Formula & Symmetry & Case & Theory & Remark & top zone-centre optical mode [cm^-1] \\
\hline
Cu$_{2}$SiS$_{3}$ & Cmc2$_{1}$ & -1% biaxial strain in the (001) plane & PBE0-1/3 & without LO-TO splitting & 595 \\
Cu$_2$AuMg & I$\bar{4}$m2 & - & PBEsol & without LO-TO splitting & 292 \\